r²SCAN gives TiFeCoZn (space group Pmmm) a R at λ = 450 nm of 58 %, a R at λ = 550 nm of 57 %, a R at λ = 633 nm of 54 % and a R at λ = 650 nm of 54 %.

HSE06 predicts that trigonal NaCuMnSe2 (sodium copper manganese selenide) (space group P3m1) has a calculated minimum direct band gap of 1.77 eV.